Zn3As2 (P42/nmc): calculated and measured properties

Lattice constant c: calculated: revPBE+D3 11.59 Å; r2SCAN-L 11.78 Å; PBE0 11.79 Å; GGA-PBE 11.87 Å; HSE 11.8 Å; revTPSS 11.64 Å; r2SCAN+rVV10 11.67 Å; r²SCAN 11.72 Å; BEEF-vdW 12.03 Å; optB86b-vdW 11.76 Å; vdW-DF-cx 11.67 Å; LDA 11.47 Å; GGA-PBEsol 11.63 Å; OFR2 11.65 Å | expt.: 11.78 Å (D5_9 type)
Density: calculated: GGA-PBE 5.434 g/cm³; r2SCAN+rVV10 5.75 g/cm³; r²SCAN 5.66 g/cm³; GGA-PBEsol 5.771 g/cm³ | expt.: 5.578 g/cm³ (D5_9, tetragonal)